* amorphous In-Ga-Zn-O (In:Ga:Zn = 2:1:1), O atom (bonded to 4 In; 2.73 Å from the defect) at an O vacancy holding one H (charge -1; as H on metal; the missing O was bonded to 3 In and 1 Zn; nearest metals Zn at 1.8 Å, In at 2.2 Å, In at 2.7 Å, In at 2.8 Å and In at 3.4 Å): r2SCAN (remark: such values missed their lab check; a learned potential made the glass; it may ionize in a larger cell; metals trap two of the electrons, and in HSE06 such forms are almost never as stable as charge +1) oxygen-17 quadrupolar coupling C_Q 4.42 MHz, η_Q 0.24
* amorphous In-Ga-Zn-O (In:Ga:Zn = 2:2:1), O atom (bonded to 3 In and 1 Ga; 3.06 Å from the defect) at interstitial H (charge -1; as a hydroxyl; nearest metals Ga at 2.4 Å, In at 2.4 Å, Zn at 2.5 Å, Zn at 2.7 Å and In at 3.1 Å): HSE06 on r2SCAN geometries (remark: such values missed their lab check; a learned potential made the glass; metals trap two of the electrons, and in HSE06 such forms are almost never as stable as charge +1; includes a lasting rearrangement of the glass) oxygen-17 quadrupolar coupling C_Q 1.22 MHz
* amorphous In-Ga oxide (In:Ga = 2:1), O atom (bonded to 3 In; 3.95 Å from the defect) at interstitial H (charge -1; as a hydroxyl; nearest metals In at 2.4 Å, In at 2.5 Å, In at 2.6 Å, Ga at 2.8 Å and In at 3.1 Å): LAK on r2SCAN geometries (remark: such values missed their lab check; a learned potential made the glass; the structure isn't a minimum in HSE06; it may ionize in a larger cell; metals trap two of the electrons, and in HSE06 such forms are almost never as stable as charge +1) oxygen-17 quadrupolar coupling C_Q 3.43 MHz
* amorphous InGaZnO4 (cooled at 270 K/ps), O atom (bonded to 1 In, 2 Ga and 1 Zn; 2.89 Å from the defect) at interstitial H (charge -1; as H on metal; nearest metals Zn at 1.7 Å, In at 1.9 Å, Zn at 2.6 Å, Ga at 2.8 Å and Ga at 3.0 Å): r2SCAN (remark: such values missed their lab check; a learned potential made the glass; usually not the lowest form at this charge) oxygen-17 quadrupolar coupling C_Q -1.95 MHz, η_Q 0.69
* amorphous In-Ga-Zn-O (In:Ga:Zn = 10:1:1), O atom (neighbours In at 2.06 Å (which has 5 O), In at 2.11 Å (5 O), In at 2.11 Å (6 O); 2.98 Å from the defect) at an O vacancy holding one H (charge +1; as H on metal; the missing O was bonded to 4 In; nearest metals In at 2.1 Å, In at 2.2 Å, In at 2.3 Å, In at 2.6 Å and In at 3.5 Å): LAK on r2SCAN geometries (remark: such values missed their lab check; a learned potential made the glass) oxygen-17 quadrupolar coupling C_Q 5.08 MHz, η_Q 0.67
* amorphous Ga-Zn oxide (Ga:Zn = 1:5), O atom (bonded to 1 Ga and 3 Zn; 3.08 Å from the defect) at an O vacancy holding one H (charge +1; as H on metal; the missing O was bonded to 4 Zn; nearest metals Zn at 1.7 Å, Zn at 2.1 Å, Zn at 2.8 Å, Zn at 3.2 Å and Zn at 3.6 Å): LAK on r2SCAN geometries (remark: such values missed their lab check; a learned potential made the glass; includes a lasting rearrangement of the glass) oxygen-17 quadrupolar coupling C_Q 3.09 MHz
* amorphous In-Zn-O with In:Zn = 1:3, O atom (neighbours Zn at 1.88 Å (which has 4 O), Zn at 2.02 Å (5 O), Zn at 2.06 Å (4 O), In at 2.32 Å (4 O); 3.4 Å from the defect) at an O vacancy (charge 0; the missing O was bonded to 1 In and 3 Zn; nearest metals Zn at 1.7 Å, In at 1.9 Å, Zn at 1.9 Å, Zn at 2.2 Å and Zn at 3.0 Å): HSE06 on r2SCAN geometries (remark: such values missed their lab check; a learned potential made the glass; it may ionize in a larger cell) oxygen-17 quadrupolar coupling C_Q -2.97 MHz, η_Q 0.44
* amorphous In-Ga-Zn oxide (In:Ga:Zn = 2:3:1), O atom (bonded to 3 In and 1 Ga at 1.88 to 2.37 Å), defect-free, quenched sample 2: HSE06 on r2SCAN geometries (remark: such values missed their lab check; a learned potential made the glass) oxygen-17 quadrupolar coupling C_Q -2.58 MHz
* amorphous In-Ga-Zn-O (In:Ga:Zn = 3:1:1), O atom (bonded to 3 In and 1 Zn at 1.99 to 2.35 Å), non-defective cell, melt-quench realization 2: LAK on r2SCAN geometries (remark: such values missed their lab check; a learned potential made the glass) oxygen-17 quadrupolar coupling C_Q 3.24 MHz
* amorphous In-Ga-Zn-O (In:Ga:Zn = 1:3:6), O atom (bonded to 4 Zn; 3.84 Å from the defect) at interstitial H (charge -1; as a hydroxyl; nearest metals Zn at 2.4 Å, Zn at 2.5 Å, Ga at 2.8 Å, Ga at 2.9 Å and Zn at 2.9 Å): r2SCAN (remark: such values missed their lab check; a learned potential made the glass; it may ionize in a larger cell; metals trap two of the electrons, and in HSE06 such forms are almost never as stable as charge +1) oxygen-17 quadrupolar coupling C_Q -2.13 MHz, η_Q 0.77
* amorphous In-Ga-Zn-O (In:Ga:Zn = 4:2:3), O atom (bonded to 2 In and 2 Zn at 1.92 to 2.53 Å), non-defective cell, melt-quench realization 4: LAK on r2SCAN geometries (remark: such values missed their lab check; a learned potential made the glass) oxygen-17 quadrupolar coupling C_Q 3.20 MHz
* amorphous In-Ga oxide (In:Ga = 1:1), O atom (bonded to 2 In and 1 Ga; 2.85 Å from the defect) at an O vacancy (charge 0; the missing O was bonded to 2 In and 1 Ga; nearest metals Ga at 1.7 Å, In at 1.9 Å, In at 2.0 Å, Ga at 3.7 Å and In at 3.7 Å): LAK on r2SCAN geometries (remark: such values missed their lab check; a learned potential made the glass; the structure isn't a minimum in HSE06) oxygen-17 quadrupolar coupling C_Q 5.09 MHz
* amorphous In-Ga-Zn-O (In:Ga:Zn = 3:1:2), O atom (bonded to 3 In and 1 Zn; 3.21 Å from the defect) at interstitial H (charge +1; as a hydroxyl; nearest metals Zn at 2.4 Å, In at 2.5 Å, In at 2.7 Å, Ga at 3.0 Å and In at 3.0 Å): HSE06 on r2SCAN geometries (remark: such values missed their lab check; a learned potential made the glass) oxygen-17 quadrupolar coupling C_Q 3.18 MHz
* amorphous In-Ga-Zn-O (In:Ga:Zn = 2:1:2), O atom (bonded to 1 In, 1 Ga and 1 Zn; 1.77 Å from the defect) at an O vacancy (charge +2; the missing O was bonded to 2 Ga and 1 Zn; nearest metals Zn at 2.1 Å, Ga at 2.3 Å, Ga at 2.8 Å, Zn at 3.1 Å and In at 3.1 Å): HSE06 on r2SCAN geometries (remark: such values missed their lab check; a learned potential made the glass) oxygen-17 quadrupolar coupling C_Q 5.50 MHz
* amorphous In-Ga-O with In:Ga = 1:2, O atom (bonded to 3 Ga; to 1 In and 2 Ga without the defect; 2.89 Å from the defect) at an O vacancy (charge 0; the missing O was bonded to 1 In and 2 Ga; nearest metals Ga at 1.4 Å, Ga at 2.0 Å, In at 2.1 Å, Ga at 3.4 Å and Ga at 3.4 Å): LAK on r2SCAN geometries (remark: such values missed their lab check; a learned potential made the glass) oxygen-17 quadrupolar coupling C_Q 6.01 MHz
* amorphous Ga-Zn oxide (Ga:Zn = 5:1), O atom (bonded to 3 Ga; 2.60 Å from the defect) at an O vacancy holding one H (charge +1; as H on metal; the missing O was bonded to 2 Ga and 1 Zn; nearest metals Ga at 1.9 Å, Ga at 2.0 Å, Ga at 3.2 Å, Ga at 3.3 Å and Zn at 3.5 Å): LAK on r2SCAN geometries (remark: such values missed their lab check; a learned potential made the glass) oxygen-17 quadrupolar coupling C_Q 5.39 MHz
* amorphous In-Ga-Zn-O (In:Ga:Zn = 1:1:4), O atom (bonded to 2 In and 1 Zn; 3.61 Å from the defect) at interstitial H (charge +1; as a hydroxyl; nearest metals Zn at 2.4 Å, Zn at 2.4 Å, Zn at 2.5 Å, Zn at 2.7 Å and Zn at 2.8 Å): r2SCAN (remark: such values missed their lab check; a learned potential made the glass) oxygen-17 quadrupolar coupling C_Q 4.64 MHz, η_Q 0.11
* amorphous In-Ga-Zn-O (In:Ga:Zn = 1:2:1), O atom (bonded to 2 In and 1 Ga at 1.86 to 2.13 Å) (the lower in coupling of 2 such), non-defective cell, melt-quench realization 4: HSE06 on r2SCAN geometries (remark: such values missed their lab check; a learned potential made the glass) oxygen-17 quadrupolar coupling C_Q 4.69 MHz
* amorphous In-Ga-Zn-O (In:Ga:Zn = 2:1:3), O atom (bonded to 1 In and 3 Zn at 1.99 to 2.05 Å), non-defective cell, melt-quench realization 2: LAK on r2SCAN geometries (remark: such values missed their lab check; a learned potential made the glass) oxygen-17 quadrupolar coupling C_Q -1.71 MHz
* amorphous In-Zn-O with In:Zn = 1:2, O atom (bonded to 1 In and 3 Zn; 3.46 Å from the defect) at interstitial H (charge +1; as a hydroxyl; nearest metals Zn at 2.5 Å, Zn at 2.6 Å, In at 2.6 Å, In at 2.6 Å and Zn at 2.8 Å): r2SCAN (remark: such values missed their lab check; a learned potential made the glass) oxygen-17 quadrupolar coupling C_Q 1.83 MHz, η_Q 0.73
* amorphous In-Ga-Zn-O (In:Ga:Zn = 1:3:2), O atom (bonded to 1 In and 2 Ga at 1.91 to 2.09 Å), non-defective cell, melt-quench realization 3: r2SCAN with semicore states (remark: such values missed their lab check; a learned potential made the glass) oxygen-17 quadrupolar coupling C_Q 4.97 MHz
* amorphous In-Ga-Zn-O (In:Ga:Zn = 5:1:6), O atom (bonded to 3 In and 1 Zn at 2.01 to 2.29 Å), non-defective cell, melt-quench realization 2: r2SCAN (remark: such values missed their lab check; a learned potential made the glass) oxygen-17 quadrupolar coupling C_Q 2.14 MHz, η_Q 0.75
* amorphous In-Ga-Zn-O (In:Ga:Zn = 5:1:3), O atom (neighbours Ga at 1.82 Å (which has 4 O), In at 2.19 Å (6 O), In at 2.21 Å (6 O); 2.72 Å from the defect) at an O vacancy holding one H (charge +1; as H on metal; the missing O was bonded to 2 In and 1 Zn; nearest metals In at 2.1 Å, In at 2.1 Å, Zn at 2.2 Å, In at 3.2 Å and Zn at 3.2 Å): LAK on r2SCAN geometries (remark: such values missed their lab check; a learned potential made the glass) oxygen-17 quadrupolar coupling C_Q 3.50 MHz, η_Q 0.57
* amorphous In-Ga-Zn oxide (In:Ga:Zn = 1:1:2), O atom (bonded to 1 Ga and 2 Zn at 1.83 to 1.94 Å), defect-free, quenched sample 4: r2SCAN (remark: such values missed their lab check; a learned potential made the glass) oxygen-17 quadrupolar coupling C_Q 4.91 MHz, η_Q 0.58
* non-crystalline Ga2O3, O atom (bonded to 3 Ga at 1.89 to 1.94 Å) (the lower in coupling of 2 such), non-defective cell, melt-quench realization 3: r2SCAN (remark: such values missed their lab check; a learned potential made the glass) oxygen-17 quadrupolar coupling C_Q 5.47 MHz, η_Q 0.71
* non-crystalline In2O3, O atom (bonded to 4 In; 3.65 Å from the defect) at an O vacancy (charge +2; the missing O was bonded to 3 In; nearest metals In at 2.1 Å, In at 2.1 Å, In at 2.3 Å, In at 3.5 Å and In at 3.6 Å): HSE06 on r2SCAN geometries (remark: such values missed their lab check; a learned potential made the glass; includes a lasting rearrangement of the glass) oxygen-17 quadrupolar coupling C_Q -2.15 MHz
* amorphous In-Ga-Zn oxide (In:Ga:Zn = 4:1:1), O atom (bonded to 4 In; 3.24 Å from the defect) at an O vacancy holding two H (charge +2; as one H on metal and a hydroxyl; the missing O was bonded to 4 In; nearest metals In at 2.1 Å, In at 2.2 Å, In at 2.3 Å, In at 2.7 Å and In at 3.6 Å): r2SCAN (remark: such values missed their lab check; a learned potential made the glass; includes a lasting rearrangement of the glass) oxygen-17 quadrupolar coupling C_Q 2.77 MHz, η_Q 0.78